Task: estimate the DFT (r2SCAN) result for the (212) surface of Pd2AuIn (space group P4/mmm).
Answer: surface energy γ 1.3 J/m²

Q: What does r2SCAN+rVV10 give for trigonal AlGeTe (space group P3̄m1)?
A: The calculated energy band gap is 0.9 eV.